Simulation summary

HfWO5 in I4mm, No. 107 by PBEsol (remark: doubtful: it includes the strain energy of another functional's geometry) => ΔEf -2.63 eV per atom
RhCo4 in I4/mmm, No. 139 by MACE-MPA-0 (machine-learned potential) => ΔEf 0.05 eV per atom
Ga4TeSeS2 in P3m1, No. 156, -1% (0001) biaxial strain by PBE+D3(BJ) => mean atomic volume 24.1 Å3/atom
KScSTe in R3m, No. 160 by PBE => electron effective mass m* 0.72 m_e
Ta5NbRu6 in C2/m, No. 12, at a pressure of 4 GPa by r2SCAN => unit-cell parameter a 12.88 Å, unit-cell edge length b 4.294 Å, lattice parameter c 8.019 Å, mass per unit volume 14.22 g cm⁻³, avg. NN distance rNN 2.691 Å, shortest center-to-vertex distance in the Ru coordination polyhedron 2.646 Å
Zn7S6Se in Imm2, No. 44, -1.5% biaxial (001) strain at constant perpendicular cell length by LDA => hole conductivity effective mass (directional harmonic mean) 0.410 m_e, strain energy Es 5.404 meV atom⁻¹, average in-plane stress (tensile positive) -3.150 GPa
Li2BiNbO6 in R-3, No. 148 by TPSS => hole conductivity effective mass (directional harmonic mean) 1.958 m_e
In2AsP in P3m1, No. 156, +1% (0001) biaxial strain by GFN1-xTB (tight binding) => strain energy Es 1.753 meV atom⁻¹, average in-plane stress (tensile positive) 1.033 GPa